Calculated properties

| Compound | Symmetry | Case | Method | Remark | Result | measured |
|---|---|---|---|---|---|---|
| tetragonal Zr-In compound Zr₃In | I4/mmm | neutral Zr vacancy (site 2 of 2), 36-atom cell | BEEF-vdW | - | density of states within about 0.4 eV of the Fermi energy 1.031 states/eV per atom | - |
| orthorhombic barium copper oxide (Ba₃Cu₂O₅) | Immm | - | DFT-PBEsol | - | volume per atom 15.8 Å³/atom | - |
| monoclinic Ta-V-Mo compound Ta₅V₄Mo | Cm | - | MACE-MPA-0 (machine-learned potential) | - | B0 198 GPa | - |
| monoclinic lithium titanium oxide (Li₂TiO₃) | C2/c | - | DFT (LDA) | doubtful: it includes the strain energy of another functional's geometry | formation energy from the elements -2.93 eV/atom | Li2TiO3 (A): formation enthalpy = -1670.7 kJ/mol (298 K) |
| rhombohedral Sc-Mn-Al compound Sc₂Mn₃Al | R-3m | neutral Mn vacancy, 24-atom cell, from the pure elements | vdW-DF-C09 | doubtful: it includes the strain energy of another functional's geometry | formation energy 2.42 eV | - |
| cubic SrBaNaO₆At | F-43m | - | DFT-r2SCAN | doubtful: the cell and its end members may not have kept one structure | formation energy referenced to the Fm-3m phases of NaBa₂O₆At and NaSr₂O₆At 5.185 meV atom⁻¹ | - |
| La3Ni2N3P2 | I4/mmm | neutral N vacancy (next to 1 P), 50-atom cell, from the pure elements | SevenNet-0 (machine-learned potential) | - | formation energy 1.67 eV | - |
| rhombohedral Fe-Pt-Ni compound Fe₃PtNi₄ | R-3m | neutral Pt vacancy, 32-atom cell | DFT-PBEsol | - | density of states within about 0.4 eV of the Fermi energy 1.077 states/eV per atom; spin polarisation of the electronic states near the Fermi level -53.91 %; total spin magnetic moment of the cell 43.4 Bohr magnetons; maximum local spin moment 2.703 Bohr magnetons | - |